r2SCAN+DMFT at 600 K with J = 0.9 eV, paramagnetic, with an assumed rate for phonons run on VO (R-3), j: 0.9, double counting: following, bands: r2scan, kelvin: 600 finished: paramagnetic ρ_DMFT(600 K) = 735 μΩ cm, paramagnetic DMFT Seebeck coefficient at 600 K = 37 μV/K